First-principles data

Task: estimate the r²SCAN result for Ag4PaF10 (I4/m).
Answer: net magnetization 0.07 μ_B/atom

Q: What does r²SCAN give for Nb2CrPt9 (P4/mmm)?
A: The V<sub>zz</sub> at the Nb nucleus is -0.19 ×10²¹ V/m², the η of the EFG at Nb is 0.00, the magnitude of C<sub>Q</sub>(Nb) is 1.44 MHz, the maximum niobium nuclear quadrupole resonance (NQR) frequency is 0.240 MHz, the V<sub>zz</sub> at the Cr nucleus is -2.14 ×10²¹ V/m² and the η of the EFG at Cr is 0.00.

Q: What does r²SCAN give for CrBeDy<sub>3</sub>S<sub>7</sub> (P6<sub>3</sub>)?
A: The G is 42.9 GPa, the modulus of elasticity is 105 GPa, the Poisson coefficient is 0.22, the density is 5.40 g cm⁻³, the bulk modulus (K) is 62.0 GPa and the universal anisotropy index A^U is 0.06.

Q: What does r2SCAN+U give for Ni<sub>3</sub>Li<sub>2</sub>F<sub>8</sub> (C2/m)?
A: The energy above the convex hull is 41 meV/atom and the density is 3.92 g cm⁻³.

Q: What does r²SCAN give for VCuZn (Cmme)?
A: The N_3d(E<sub>F</sub>) of V in states/(eV·V atom) is 0.95, the N_3d(E<sub>F</sub>) of Cu in states/(eV·Cu atom) is 0.17 and the N_3d(E<sub>F</sub>) of Zn in states/(eV·Zn atom) is 0.008.

Task: estimate the r²SCAN result for PdCa<sub>2</sub>Ge<sub>3</sub> (Fmmm).
Answer: ⟨ε<sub>2</sub>^inter⟩ (800–2500 nm) 16

Task: estimate the r²SCAN result for Pd<sub>5</sub>Mn<sub>2</sub>Sc (I4/mmm).
Answer: incompressibility 149 GPa

Task: estimate the r2SCAN shifted to the HSE06 gap + spin-orbit coupling result for CdMgPbCl<sub>6</sub> (P-31c).
Answer: energy at which direct absorption first reaches 1 per micrometre 4.10 eV, computed optical absorption onset relative to E<sub>g</sub> 0.01 eV, energy at which direct absorption first reaches 10 per micrometre 4.30 eV, linear absorption coefficient (direct transitions, 589 nm) 0.00 per μm and limiting efficiency of a 0.5-micrometre-thick solar cell based on the direct absorption spectrum 0.0 %

Q: What does r2SCAN+rVV10 give for C<sub>34</sub>H<sub>28</sub>CoN<sub>4</sub>O<sub>10</sub> (P-1)?
A: The average QTAIM atomic volume of N is 13.1 Å^3, the average QTAIM atomic volume of H is 5.1 Å^3, the average QTAIM atomic volume of Co is 9.0 Å^3, the average QTAIM atomic volume of C is 9.9 Å^3 and the average QTAIM atomic volume of O is 16.6 Å^3.

Task: estimate the r2SCAN+rVV10 result for InMgKI<sub>4</sub> (P2<sub>1</sub>/m).
Answer: V<sub>zz</sub> at the K nucleus -0.63 ×10²¹ V/m², η of the EFG at K 0.55, magnitude of C<sub>Q</sub>(K) 0.913 MHz, maximum potassium nuclear quadrupole resonance (NQR) frequency 0.479 MHz, V<sub>zz</sub> at the Mg nucleus 0.29 ×10²¹ V/m² and η of the EFG at Mg 0.51

Task: estimate the r²SCAN result for ZnCu<sub>2</sub>Ni<sub>4</sub> (C2/m).
Answer: magnitude of C<sub>Q</sub>(Zn) 3.58 MHz and maximum zinc nuclear quadrupole resonance (NQR) frequency 1.07 MHz

Q: What does r²SCAN give for W<sub>4</sub>VNb<sub>3</sub> (P4/mmm)?
A: The average QTAIM atomic volume of Nb is 14.2 Å^3, the average QTAIM atomic volume of V is 10.6 Å^3 and the average QTAIM atomic volume of W is 19.2 Å^3.